Calculated properties

Compound; System; Theory; Remark; Harm. freq. [cm^-1]
Q³ α-cristobalite SiO2(101) surface (4.9 SiOH nm⁻²); "band of the antisymmetric Ru-C stretch of CH bonded to two C and Ru (one mode per cell) at the reacting site before the step O-Ru(EtCp)* + N2H4 → O-Ru(NHNH2)* + EtCpH (earlier: Ru(EtCp)(dmpd) binds at O-H and loses dmpd as Hdmpd; dmpd = 2,4-dimethylpentadienyl), 1.6 nm² cell"; rev-vdW-DF2; "such values missed their lab check in r2SCAN+rVV10; less sure, as it couples to atoms that were held"; 486